Formula & Case & Functional & Remark & Result \\
\hline
cyclo[CH2CH2CH2CH2CH2]* → cyclo[CH2CH2CH2CH2CH]* + H* on Ir(100) & - & harmonic transition-state theory on rev-vdW-DF2 & this method missed its lab check on barriers & log10(k1/s⁻¹), forward step, T = 200 °C 9.4; log10(k1/s⁻¹), forward step, T = 300 °C 10.0; log10(k1/s⁻¹), forward step, T = 400 °C 10.5; log10 of the backward rate constant in site⁻¹ s⁻¹ at 300 °C and unit coverages 6.0; reactive sticking coefficient at 300 °C (log10) -0.3 \\
(101)-oriented α-cristobalite SiO2 with a single-silanol surface concentration of 4.9 × 10¹⁴ cm⁻² & N atom (in ClH2NOV; bonded to 2 H and V; donating an H bond to O) of the adsorbed product of the step O-VOCl2* + NH3 → O-VOCl(NH2)* + HCl (earlier: VOCl3 binds at O-H and loses Cl as HCl), coverage 0.61 per nm² & HSE06 ΔSCF on r2SCAN+rVV10 geometries & not checked against measurements; the product may have lower forms & XPS chemical shift of N 1s vs. N bonded to 3 H in NH3(g) -1.25 eV \\
gallium mononitride (GaN) & complex formed by a zinc atom occupying a gallium lattice site and a gallium vacancy defect, net spin 3 μB at charge -1 and 2 μB at charge -2 & HSE06 & the spin is unsure; the pair isn't bound at some charges; such barriers missed their lab check, and real ones can be far lower & nonradiative electron capture barrier in the Marcus approximation, charge state -1 before capture 0.53 eV \\
polar o-phase (Pca21) HfO2 (011) film with 8 layers of metal ions and vacuum on both sides & polar axis c, with 1 × (F⁻ added on the positive face and O replaced by F on the negative face) per 37 Å² cell & r2SCAN+rVV10 & not checked against measurements; the bare film is only metastable & ΔE_rxn per surface charge pair for bare slab + HF → modified slab + H2O -4.130 eV; change in ionization potential relative to the bare film (from the bulk VBM, averaged over both surfaces) 1.35 eV \\